Calculated properties

Compound & Space group & Functional & Result \\
\hline
C8H8O4W & Aea2 & r2SCAN+rVV10 shifted to the HSE06 gap & static refractive index n(0) 1.96; ε$_{∞}$ 3.85; refractive index at 589 nm 2.06; long-wavelength Δn 0.121; birefringence value (Δn) at λ = 589 nm 0.156; constringence 13 \\
ScNi$_{2}$Cu & I4/mmm, no. 139 & r²SCAN & scandium 3d occupation number per atom 2.1; centroid of the occupied Sc 3d PDOS (E$_{F}$ = 0) -2.46 eV; nickel 3d occupation number per atom 8.9; centroid of the occupied Ni 3d PDOS (E$_{F}$ = 0) -1.64 eV; copper 3d occupation number per atom 9.7; centroid of the occupied Cu 3d PDOS (E$_{F}$ = 0) -3.08 eV \\
CaSnWO$_{6}$ & P-31c, no. 163 & r²SCAN & EFG tensor eigenvalue V$_{zz}$ for W 8.29 ×10²¹ V/m²; asymmetry parameter of the electric field gradient at W 0.00; EFG tensor eigenvalue V$_{zz}$ for O 3.28 ×10²¹ V/m²; asymmetry parameter of the electric field gradient at O 0.72; unsigned quadrupole coupling constant (QCC) of O 2.03 MHz; highest O NQR frequency 0.563 MHz \\
BaAu$_{5}$In$_{2}$ & Immm, no. 71 & r²SCAN & free-carrier plasma energy without interband screening 4.95 eV; minimum unscreened plasma energy over polarizations 4.62 eV; lowest plasmon energy 10.46 eV; −ε$_{1}$/ε$_{2}$ at 633 nm 0.45; α$_{s}$ (opaque sample) 32 %; fraction of daylight transmitted by a 10-nm-thick film 24 % \\
V$_{5}$W$_{2}$Mo$_{5}$ & C2/m, no. 12 & r²SCAN & single-crystal elastic constant C11 425 GPa; single-crystal elastic constant C12 161 GPa; single-crystal elastic constant C13 159 GPa; single-crystal elastic constant C22 360 GPa; single-crystal elastic constant C23 226 GPa; single-crystal elastic constant C33 358 GPa \\
C$_{14}$N$_{4}$Cl$_{4}$F$_{6}$ & P-1, no. 2 & r2SCAN+rVV10 & mean C Bader volume 7.3 Å³; mean N Bader volume 16.2 Å³; mean Cl Bader volume 27.3 Å³; mean F Bader volume 15.1 Å³ \\
Ra3Si6O12N2 & P-3 & r²SCAN & density-of-states mass of conduction electrons 0.42 m0; N$_{c}$ at 300 K 6.7e+18 cm⁻³; energy separation between the two lowest conduction bands 1.79 eV; hole effective mass m$_{p}$* 2.8 m0; hole DOS effective mass 3.8 m0; valence-band effective DOS at 300 K 1.8e+20 cm⁻³ \\
V$_{5}$Si$_{2}$P & I4/mcm, no. 140 & r²SCAN & plasma frequency ω$_{p}$ 3.85 eV; rms band velocity at the Fermi level 3.14 ×10⁵ m/s; figure of merit ρ$_{0λ}$ 10.9 ×10⁻¹⁶ Ω m²; plasma frequency along the direction where it is lowest 3.82 eV; maximum plasma energy ħω_p 3.86 eV; electrical resistivity times electron mean free path (ρ·λ) for transport along the best axis 10.6 ×10⁻¹⁶ Ω m² \\
KTl$_{2}$WCl$_{8}$ & P2/m, no. 10 & r2SCAN+U+rVV10 & hole effective mass m$_{h}$* at 4° from [001] 0.58 m0; effective hole mass parallel to b 1.1 m0; valence-band hole effective mass at an angle of 4° to the reciprocal axis a* 6.0 m0 \\
Rb2NaMgCl5 & Cmc21 & r2SCAN+rVV10 shifted to the HSE06 gap & refractive index for 589 nm light polarised parallel to the a-axis 1.62; n (E ∥ b, λ = 589 nm) 1.63; refractive index along the c axis at 589 nm 1.62 \\
monoclinic Ca2 O6 Ru1 Sb1 & P2$_{1}$/c & r²SCAN & oxygen 2p occupation number per atom 5.1; band center ε_2p − E$_{VBM}$ of occupied O states -4.31 eV \\
V2Pd3Pt4 & C2/m & r²SCAN & average QTAIM charge of V 1.38 e; average QTAIM charge of Pd -0.20 e; average QTAIM charge of Pt -0.54 e \\
Ti$_{3}$TeI$_{4}$Br$_{3}$ & P3m1, no. 156 & r2SCAN+U+rVV10 & energy separation to the next valence band of the same spin 0.07 eV \\
Ba$_{2}$ScPd$_{3}$As$_{4}$ & P-4m2, no. 115 & r²SCAN & average interband dielectric loss factor ε″ over the 800–2500 nm band 17 \\
HfZnPN & R-3m, no. 166 & r²SCAN & mean Hf Bader volume 11.8 Å³; mean Zn Bader volume 12.2 Å³; mean P Bader volume 21.8 Å³; mean N Bader volume 13.7 Å³ \\
Mn$_{2}$Ni$_{5}$Zn$_{2}$ & C2/m, no. 12 & r²SCAN & maximum sphere-projected spin moment 3.61 μB \\
Sc2Pt3Al & R-3m & r²SCAN & N(E$_{F}$) 0.45 per eV per atom \\
V$_{11}$W$_{2}$ & R-3m, no. 166 & r²SCAN & mean V Bader volume 12.8 Å³; mean W Bader volume 20.1 Å³ \\
SrLaBr$_{5}$ & P2$_{1}$/m, no. 11 & r2SCAN+rVV10 & valence-band hole effective mass at an angle of 10° to the reciprocal axis a* 1.4 m0; effective hole mass parallel to b 11 m0; hole effective mass m$_{h}$* at 10° from [001] 12 m0 \\
Cu(SO4)2 & C2/m & r2SCAN+rVV10 & m$_{e}$* (25° from [10−1]) 9.9 m0 \\
K$_{3}$Cr(CN)$_{6}$ & P2$_{1}$/c, no. 14 & r²SCAN & electron effective mass m$_{e}$* along the a direction 2.0 m0; electron effective mass along b 5.5 m0; effective mass of electrons along the ab-plane normal 5.8 m0 \\
V$_{2}$ZnAl & P4/mmm, no. 123 & r²SCAN & mean V Bader volume 12.9 Å³; mean Zn Bader volume 17.5 Å³; mean Al Bader volume 13.5 Å³ \\
tetragonal Cl6 Na2 U1 & P4$_{2}$/mnm & r2SCAN+U & average QTAIM charge of Na 0.89 e; average QTAIM charge of U 2.46 e; average QTAIM charge of Cl -0.71 e \\
Li$_{2}$RaP$_{2}$ & I4/mmm, no. 139 & r²SCAN & E$_{hull}$ 0.0 meV/atom; cohesive energy (E$_{coh}$) 3.19 eV atom⁻¹; ρ$_{calc}$ 4.79 g/cm3; SOC-corrected formation energy -0.912 eV atom⁻¹ \\